Computed values

compound	space group	case	theory	remark	result
stannite Cu2CdSnSe4	I-42m, tetragonal	vacancy-mediated copper self-diffusion, path: the easiest that leads in all three directions	r2SCAN on a learned potential's paths	-	3D migration barrier 1.15 eV
LuCoC	P42/mmc	(100) surface, ending in Co2C over Lu2C	DFT-r2SCAN	-	work function φ 4.50 eV
RbNa2NiO2(1 0 1) surface	I4/mmm, tetragonal	half a layer of Rb termination above Na	DFT-r2SCAN	The ionisation energy lies outside the usual range, so it may be wrong	m_loc of the uppermost Ni sites 0.82 μ_B
ZnO	-	nearest-neighbor F_O–Si_Zn pair	DFT-HSE06	shallow levels aren't counted	only stable charge state 3 e
Rb2HfF6(0001) surface	P-3m1, trigonal	Rb termination above 3 F, from the bulk band edges	DFT-r2SCAN	-	valence band maximum below the vacuum level 8.52 eV
BaMgO2	P4/nmm, tetragonal	O_i	DFT-HSE06	further charges may be stable	(0/−2) transition level above the valence band 2.58 eV; (0/−2) transition level below the conduction band 1.61 eV
L12 Ti3Al(1 1 0) surface	-	2 Ti termination above TiAl and, on the other side, TiAl termination above 2 Ti	DFT-r2SCAN	-	avg. surface energy γs 2.20 J/m²; tensile surface stress averaged over both faces and all in-plane directions 1.2 N/m
CdAlSbTe	R3m	Si on Al's site	r2SCAN+rVV10 with HSE06 band edges	-	unpaired-electron count n_unp at a net charge of +1 0.00; unpaired-electron count n_unp at a net charge of 0 1; unpaired-electron count n_unp at a net charge of -1 0.00